[hybrid DFT (HSE06)] TlSbO3 (R-3): calculated E_g (direct) = 3.40 eV, calculated electronic band gap E_g with SOC included = 3.13 eV
[DFT (r2SCAN)] ZnGa3ON3 (P1): mass density = 6.00 g/cc, decomposition energy (negative if stable) = 32 meV atom⁻¹, E_coh = 4.27 eV/atom
[DFT (r2SCAN)] Gd6NiTe2 (P-62m): maximum local magnetic moment = 7.48 Bohr magnetons, μ_0M_s = 2.25 T, modulus of the electron spin polarization P(E_F) = 12 %, energy gain of the FM state over the most stable alternative spin configuration = 31 meV per magnetic atom
[Boltzmann equation in the hybrid HSE06] Cu2InAlSe2S2 (P1): relative weight of the Wigner coherence term in κ_lat at 300 K (BTE with the HSE06 hybrid functional) = 1.63 %, max-to-min anisotropy ratio of the phonon thermal conductivity at 300 K from HSE06 BTE calculations = 1.11, lowest directional lattice thermal conductivity at 300 K from the Boltzmann transport equation with HSE06 = 5.21 W/m-K, avg. phonon linewidth/frequency (300 K, BTE, HSE06) = 3.00 %, orientation-averaged phonon thermal conductivity at 300 K calculated with the HSE06 hybrid functional = 5.54 W/m-K
[DFT (r2SCAN)] Y6RuO12 (R-3) (remark: the magnetic order is undecided): maximum local magnetic moment = 1.10 Bohr magnetons, μ_0M_s = 0.09 T, energy gain of the FM state over the most stable alternative spin configuration = 0.0 meV per magnetic atom
[r²SCAN+U] MgV4O10 (Amm2), temperature: 300: r2SCAN+U BTE 4ph share of heat-carrying phonon scattering at T = 300 K = 24.0 %, phonon mean free path at 50% cumulative lattice thermal conductivity at 300 K (BTE, r2SCAN+U) = 10.0 nm
[DFT (r2SCAN)] LiAg3O4 (Cmmm), (100)-oriented surface: WF = 4.79 eV
[r²SCAN+rVV10] Pb3SnTe4 (Cmmm): mass density = 7.73 g/cc, decomposition energy (negative if stable) = 4 meV atom⁻¹, E_coh = 3.28 eV/atom
[DD-RSH-CAM with spin-orbit coupling] AgCdAlTe3 (Cm): calculated DD-RSH-CAM minimum direct gap minus fundamental gap = 0.00 eV
[HSE06 with spin-orbit coupling] N (P42/mnm): valence-band-edge valley splitting calculated with HSE06 = 0.000 meV, Rashba character of the spin texture around the conduction band minimum in HSE06 = 0.00 %, Rashba contribution to the spin texture at the valence band edge (HSE06) = 0.00 %
[DFT (r2SCAN)] Cu2CdGeTe3Se (Cm): r2SCAN Boltzmann-transport lattice thermal conductivity κ_l along the best-conducting direction at 300 K = 4.41 W/m-K
[r²SCAN+rVV10] Rb2TiTeO6 (R3): ΔE_f = -2.13 eV/atom
[linear response in r²SCAN] Co3NiSi8 (Pm-3m): electron-phonon mass enhancement parameter λ at the r2SCAN level, after any spin-orbit coupling correction = 0.30
[r²SCAN+rVV10] lithium iodide (P63/mmc): shear modulus G = 13 GPa, E-modulus = 34 GPa; vs experiment: LiI (NaCl structure, Fm-3m): shear modulus = 10.89 GPa (polycrystal, 298 K, Voigt-Reuss-Hill average of single-crystal constants, from single-crystal elastic constants), Young's modulus = 27.45 GPa (polycrystal, 298 K, Voigt-Reuss-Hill average of single-crystal constants, from single-crystal elastic constants)
[r²SCANh] perovskite calcium titanate (Pnma): calculated E_g (direct) = 3.68 eV, mass density = 4.08 g/cc, decomposition energy (negative if stable) = -33 meV atom⁻¹; vs experiment: smallest direct gap = 3.5 eV (orthorhombic perovskite, Gamma-Gamma, approximate), density = 4.02 g/cm³ (ceramic, fired body)
[DFT (r2SCAN)] ZrFe3Ge2 (P63/mmc), (0001) surface: WF = 2.63 eV
[r²SCAN's bands fitted to HSE06's (with spin-orbit coupling)] LaGaTe2 (R-3m), temperature: 900, bands: hse06, carriers: electrons, doping: 19: HSE06 band gap of the underlying bands, including spin–orbit coupling = 0.80 eV
[DFT (r2SCAN)] lanthanum diselenide (P21/c): r2SCAN Boltzmann-transport lattice thermal conductivity κ_l along the best-conducting direction at 300 K = 2.32 W/m-K
[hybrid DFT (HSE06)] Mg2GaSbN4 (Pmn21): largest eigenvalue of the κ_l tensor at 300 K (HSE06 + BTE) = 76.89 W/m-K
[hybrid DFT (HSE06)] Mg3Cr2Si3O12 (Ia-3d): calculated band-gap energy = 5.60 eV
[DFT (r2SCAN)] hexagonal yttrium indium oxide (P63cm): r2SCAN Boltzmann-transport lattice thermal conductivity κ_l along the best-conducting direction at 300 K = 13.32 W/m-K, increase in κ_L from natural abundance to isotopically pure at 300 K in r2SCAN = 0.89 %
[r²SCAN+rVV10] wurtzite magnesium telluride, (10-10)-oriented surface: ionisation energy = 6.08 eV
[HSE06, on the structure from r²SCAN, of the electrons alone, at long wavelengths] Ca2Si5N8 (Cc): index of refraction calculated with HSE06 = 1.980, HSE06 birefringence = 0.026
[DFT (r2SCAN)] breyite (calcium metasilicate) (P-1): bulk modulus K = 83 GPa; vs experiment: CaSiO3 (cubic perovskite, Pm-3m): bulk modulus = 232 GPa (extrapolated to zero pressure, with K' = 4.8, multiple-anvil P-V-T)